Calculated properties

Formula, Symmetry, System, Theory, Remark, Net magnetic moment [μB per atom]
Ni4Zn, R-3m, -, PBE, doubtful, 0.34
MnFeSSe, -, "2D slab, ΔL/L0 = +2.4% along the in-plane direction orthogonal to a shortest lattice vector, other dimensions clamped", PBEsol, doubtful, 0.29
MnPtTe2, P-3m1, -1.5% uniaxial strain along [11-20], PBE, -, 0.00
CdFeOS, R3m, uniaxial strain ε = -0.5% along [0001], PBEsol, -, 0.94